RPBE//rev-vdW-DF2 run on BH2 on F/Ir(111) at an F precoverage of 13.6 atoms/nm², slab area 1.03 × 10⁻¹⁴ cm² per cell (remark: the same calculation in rev-vdW-DF2 missed its lab check on clean surfaces) finished: formation energy ΔEf with respect to gaseous BH3 and H2 = 0.09 eV, coverage-induced change in adsorption energy from the clean surface (positive if weaker) = 1.84 eV
HISS + one-dimensional multiphonon theory with HSE06 coupling run on m-HfO2, Na substituting for Hf (NaHf), M_tot = 1 μ_B at q = -2, M_tot = 0 μ_B at q = -3 (remark: one charge is never the lowest (negative U); the host also self-traps holes; from an extrapolated curve; other routes probably dominate; such values missed their lab check badly, and real capture can be far faster) finished: direct multiphonon hole capture cross-section at 300 K, charge state -3 = 1.6e-15 cm²
rev-vdW-DF2//PBE0-D3(BJ) run on gas-phase reaction Ir(EtCp)(chd) → Ir(cyclo[C(CH2)CHCHCHCH])(chd) + CH3, chd: 1,3-cyclohexadiene (remark: not checked against measurements) finished: molar enthalpy of reaction at 298 K = 318.3 kJ/mol
ωB97X-D3(BJ) run on the gas-phase protolysis WCl6 + HN(CH3)2 → W(N(CH3)2)Cl5 + HCl finished: reaction entropy ΔSr (298 K, 1 bar) = 5.0 J/(mol K), ΔZPE of reaction = -11.6 kJ/mol
rev-vdW-DF2 run on Ta((CH3)3CN)(HN(CH3)2)(N(CH3)2)(NH2) adsorbed on N-terminated ε-TaN(10-11) finished: shortest Ta–N bond length between adsorbate and surface = 2.29 Å, shortest bond between an Ta atom of the adsorbate and an Ta atom of the surface = 2.84 Å, shortest N–Ta bond length between adsorbate and surface = 2.05 Å, C-C bond length of the adsorbed species = 1.54 Å, length of the longest Ta-N bond within the adsorbed species = 2.37 Å, length of the longest C-N bond within the adsorbed species = 1.50 Å
HSE06-D3(BJ)//r2SCAN+rVV10 run on amorphous SiO2 with 4.1 OH per nm², reaction O-H* + AlMe3 → O-AlMe2* + CH4 (AlMe3 = trimethylaluminium) at a full inhibitor layer of acetic acid (bound by AcOH + OH* → C2H3O2* + H2O; 3.4 per nm²), less one molecule per cell,, 1.45 nm² cell (remark: not checked against measurements; one patch of a glass that a learned potential made; the slab has a lower form) finished: apparent activation energy relative to the separated reactants = -0.46 eV, ΔE‡ (from the adsorbed state) = 0.60 eV, transition-state energy difference between the inhibited and uninhibited surfaces (inhibited − uninhibited, each at its best site) = 0.42 eV, energy change of reaction from isolated reactants to adsorbed products = -2.18 eV, ΔE_rxn (separated reactants → separated products) = -2.04 eV
LAK + Boltzmann transport with a constant mean free path run on SrCu4As2 (R-3m), r2SCAN structure (remark: not checked against measurements) finished: orbital MR (B ⊥ I, Bλ = 100 T nm, three-axis average) = 0.94 %, orbital MR (B ⊥ I, Bλ = 1000 T nm, three-axis average) = 41 %, three-axis-averaged longitudinal orbital magnetoresistance at Bλ = 100 T·nm = 0.53 %, three-axis-averaged longitudinal orbital magnetoresistance at Bλ = 1000 T·nm = 19 %
B2GP-PLYP-D3(BJ)//ωB97X-D3(BJ) run on electron-impact cracking of TiH2Cl2 gas to TiHCl2⁺ + H + 2e⁻ (remark: not checked against measurements; a ground state's spin is unsure) finished: thermochemical threshold Eth(0 K) = 10.78 eV
DFT (r2SCAN) run on H2O impurity (one molecule, intact or as two OH) in underdense amorphous InGaZnO4 (5.24 g/cm³), at a site beside a void where it rests at charge 0 as two hydroxyls, with O bonded to In at 2.06 Å, In at 2.09 Å, and O bonded to Zn at 2.02 Å, In at 2.33 Å, In at 2.38 Å (remark: a learned potential made the glass; not checked against measurements, and a related check on crystals missed; one site in one model) finished: energy of the hydroxyl pair with respect to the undissociated molecule = -0.42 eV
DFT (r2SCAN) run on alpha-Al2O3 (R-3c), native Al interstitial (Al_{i}), in the q = +3 charge state finished: net Bader charge of one aluminum atom located 0.0 Å from the centre of the defect = 2.48 e, average Bader charge of 6 O atoms 1.9 Å from the defect center = -1.69 e, average Bader charge of 2 Al atoms 2.3 Å from the defect center = 2.49 e, average Bader charge of 6 Al atoms 2.8 Å from the defect center = 2.51 e, net Bader charge of one oxygen atom located 3.3 Å from the centre of the defect = -1.67 e
r2SCAN+rVV10//rev-vdW-DF2 run on SiICH2CHCH2(ads) → CH2CHCH2(ads) + SiI(ads) on IrSi(011) with Si termination, axes b < a < c (remark: not checked against measurements; an adsorbate has partly split) finished: ΔrE for separately adsorbed species = 0.41 eV
ωB97M(2)//PBE0-D3(BJ) run on gas-phase reaction Fe(acac)2 + H2O → Fe(OH)(acac) + Hacac, acac: acetylacetonato (remark: not checked against measurements) finished: reaction enthalpy change, ΔH_rxn (298 K) = 101.7 kJ/mol
r2SCAN+rVV10 run on polar orthorhombic ZrO2 (space group 29) with cation-site Er at 6.25% and compensating O vacancies on 1.56% of the O sublattice, (001) thin film under +2% biaxial strain, one quasirandom Zr30Er2O63 supercell finished: ECN of Er = 6.3, mean bond distance of Er to its bonded neighbours = 2.268 Å, ECN of Zr = 6.5, mean bond distance of Zr to its bonded neighbours = 2.154 Å, ECN of O = 3.3, mean bond distance of O to its bonded neighbours = 2.158 Å
DFT (r2SCAN) run on amorphous In-Ga-Zn oxide (In:Ga:Zn = 2:2:1), Ga atom (bonded to 4 O; 2.29 Å from the defect) at interstitial H (charge +1; as a hydroxyl; nearest metals Ga at 2.3 Å, Ga at 2.3 Å, Zn at 2.4 Å, Zn at 2.5 Å and In at 2.6 Å) (remark: not checked against measurements; a learned potential made the glass; includes a lasting rearrangement of the glass; without the cell's charged background, about 0.2 eV higher per unit of positive charge; with the core hole its sign may differ) finished: Ga 1s BE shift (initial state only) vs. mean Ga BE of the defect-free film = 0.12 eV, defect-induced initial-state shift in the Ga 1s binding energy of the same atom = -0.04 eV
hybrid DFT (HSE06) run on bixbyite In2O3, S substituting for O (SO), charge +3, spin 1/2, about C1 symmetry, nucleus: O with 1 S at 1.59 Å and 2 In at 2.42 to 2.44 Å, 1.59 Å from the atom with the most spin (remark: this charge is never the stable one) finished: ¹⁷O Fermi contact term = -22.0 MHz, anisotropic ¹⁷O hyperfine coupling constant b (A∥ = a + 2b) = -41.8 MHz, nuclear quadrupole coupling constant of ¹⁷O = -9.07 MHz, quadrupolar asymmetry parameter ηQ = 0.79, local spin population from Voronoi analysis = 0.232 electrons, s-orbital spin population in the atom's PAW sphere = 0.004 electrons
HSE06 on r2SCAN geometries run on Ru_i in a-SiBCN:H (8% H), charge state +3, EF at midgap, averaged over the lowest-energy site of each cell (remark: not checked against measurements; the glass is a bond-switching model; the guest binds to a flaw of the glass in some cells; the glass settled further in some cells; charge or spin leaves the guest in some cells) finished: solution energy relative to a free Ru atom = -2.34 eV
r2SCAN ΔSCF on r2SCAN+rVV10 geometries run on pristine NiAl(110), surface Al atom (bonded to 6 Ni and 4 Al, and to F of the adsorbate; 0.1 Å above the adsorbate-free surface's top heavy atom; Al-Ni 2.46 to 2.62 Å, Al-Al 2.88 to 3.01 Å, Al-adsorbate F 1.70 Å; one of 2 alike) beside reacted SF6 (split into F3S (on Ni) and 3 × F (on Al)), θ = 1.08 nm⁻² (remark: its lab check passed, but had no case like this; other products may be lower) finished: Al 2p3/2 chemical shift referenced to the substrate's own Al 2p3/2 line = 0.35 eV, Al 2p3/2 core-level shift excluding final-state screening, relative to the same line of the substrate = 0.23 eV, final-state contribution to the Al 2p3/2 core-level shift relative to the substrate peak = 0.12 eV
r2SCAN-D4//PBE0-D3(BJ) run on gas-phase reaction Zn(nPr)2 → Zn(nPr) + nPr (remark: the same calculation in ωB97M-V missed its lab check) finished: ΔH_diss(298 K) of the bond = 257.7 kJ/mol
r2SCAN+rVV10 run on trifluoroacetylacetone (enol) adsorbed on Si(100)-(2×1), with one Cl on each dimer atom, coverage 0.85 per nm², intact finished: total Bader charge summed over the adsorbate atoms, net of nuclear charge = -0.01 e, vacuum energy level shift on adsorption = -0.06 eV
r2SCAN+rVV10//rev-vdW-DF2 run on B2* dissociation to 2 B* on Rh(111) (remark: not checked against measurements; the slab's lower magnetic state isn't used) finished: ΔrE for separately adsorbed species = -0.13 eV
DFT (r2SCAN) run on Cu2O (Pn-3m), Mg on Cu's site finished: net atomic charge of Mg from Bader analysis, defect charge state +1 = 1.70 e
RPBE//r2SCAN+rVV10 run on bare Au(111) surface, etch step HBr(g) → Br (on 3 Au) + H (on 1 Au) (HBr breaking its H-Br bond), periodic surface cell, 1.16 nm² in area (remark: not checked against measurements) finished: ΔE‡ relative to the adsorbed state = 0.51 eV, ETS relative to the separated reactants = 0.65 eV, barrier height for the reverse reaction = 0.23 eV, overall activation barrier (maximum energy increase from any state to a subsequent one) = 0.65 eV
PBEsol + Boltzmann transport with a constant mean free path run on YNi4Si (Cmmm), r2SCAN-optimized geometry with lattice parameters c < a < b (remark: the same calculation in r2SCAN missed its lab check) finished: effective carrier density derived from the magnitude of the averaged Hall coefficient at 295 K = 25.6 ×10²² cm⁻³, Hall mobility μH at 295 K per nanometer of mean free path = 0.221 cm²/(V s)
ωB97X-D3(BJ) run on the transition state of the gas-phase silylation HfCl4 + SiHCl3 → Hf(SiCl3)Cl3 + HCl, singlet path finished: breaking Hf–Cl bond length = 2.64 Å, breaking-bond Hf-Cl MBO = 0.48, breaking H–Si bond length = 1.98 Å, breaking-bond H-Si MBO = 0.24, distance between the Hf and Si atoms of the bond being made = 2.81 Å, MBO of the forming Hf–Si bond = 0.48